Simulation summary

Crystal & System & Method & Remark & Computed change in the band gap on doping (between the host-like band edges) [eV] \\
\hline
SiGe (space group F-43m) doped with 8.7×10²⁰ cm⁻³ B occupying 3.7% of the Ge sublattice & ordered alloy phase, periodic dopants in the neutral charge state, undoped r2SCAN lattice vectors, spin-orbit effects omitted & LAK on r2SCAN geometries & the same calculation in HSE06 missed its lab check & -0.026 \\